Simulation summary

| Compound | Symmetry | System | Functional | Remark | Result |
|---|---|---|---|---|---|
| MgIr2O6 | P-421m | - | LAK | - | density of electronic states g(E) within roughly 0.4 eV on either side of the Fermi level 0.511 states/eV per atom |
| Mn3Co2PtCu2 | Fmm2 | - | hybrid DFT (HSE06) | doubtful: the cells may be in different spin or electronic states, so their differences needn't come from the stated change | density of electronic states g(E) within roughly 0.4 eV on either side of the Fermi level 0.379 states/eV per atom; maximum atom-resolved spin moment 4.062 μB |
| La₃Ni₂N₆ | I4/mmm | - | AM05 | - | density of electronic states g(E) within roughly 0.4 eV on either side of the Fermi level 0.688 states/eV per atom |
| ZrSi₅C₃Ge₃ | P3m1 | - | DFT (r2SCAN) | doubtful | density of electronic states g(E) within roughly 0.4 eV on either side of the Fermi level 0.330 states/eV per atom |
| Ba₄CuAgAu₂O₈ | I4/mmm | - | BLYP | - | density of electronic states g(E) within roughly 0.4 eV on either side of the Fermi level 0.721 states/eV per atom |
| BaTa4C6 | P4/mmm | +2% uniaxial strain along [110] | hybrid DFT (HSE06) | - | density of electronic states g(E) within roughly 0.4 eV on either side of the Fermi level 0.346 states/eV per atom |
| CdCr₂VO₆ | R3 | ordered, space group R3, 75% unlike pairs | DFT-PBEsol | - | density of electronic states g(E) within roughly 0.4 eV on either side of the Fermi level 0.396 states/eV per atom; spin polarization around the Fermi energy 95.27 %; maximum atom-resolved spin moment 2.457 μB; energy relative to the R3 ordering with 100% unlike pairs 5.575 meV atom⁻¹ |
| Ta₆MoW₄Ru | Imm2 | - | HISS | - | density of electronic states g(E) within roughly 0.4 eV on either side of the Fermi level 0.479 states/eV per atom |
| In₆NSb₂PAs₂ | Cm | - | DFT (LDA) | - | density of electronic states g(E) within roughly 0.4 eV on either side of the Fermi level 0.148 states/eV per atom |
| Mo₂WPt₆Cu₃ | Cmmm | +2% (001) biaxial strain | WC | - | density of electronic states g(E) within roughly 0.4 eV on either side of the Fermi level 0.559 states/eV per atom |
| Ti₃ReSe₈ | P-3m1 | - | r2SCAN+rVV10 | - | density of electronic states g(E) within roughly 0.4 eV on either side of the Fermi level 0.439 states/eV per atom; spin polarization around the Fermi energy 27.59 %; maximum atom-resolved spin moment 0.861 μB |
| BaSrZrTaO6 | P4/nmm | - | DFT-PBEsol | - | density of electronic states g(E) within roughly 0.4 eV on either side of the Fermi level 0.189 states/eV per atom |